First-principles data

RhPt4SnP (001) (space group P4/mmm); DFT-r2SCAN; surface energy 1.42 J/m2
CsPaO3 (110) (space group Pm-3m); DFT-r2SCAN; surface energy 0.87 J/m2
Al-doped 4H-SiC (10^20.68 cm⁻³) grown at 2200 °C with an anion share of 1; HSE06 defect energies in mass action; log10 of the holes per cm³ 20.24; log10 of the compensating charge per cm³ 19.14; supersaturation 0.432 eV
In2TeSe4 (space group I4/m); DFT-HSE06; theoretical least direct gap 2.21 eV
YMgNi (space group Cmcm); DFT-PBE; energy of formation -0.33 eV/atom
LiGaSnO4 (space group P4122); DFT-HSE06; theoretical band gap 4.76 eV
lithium zinc vanadate (space group R3), gap: HSE06, wavelength: 589, thickness: 500; DFT-r2SCAN; theoretical Kane energy of the transition across the least direct gap 0.04 eV
Hf4NS (space group P63/mmc), compare: mixture; DFT (LDA); theoretical band gap in LDA 0.00 eV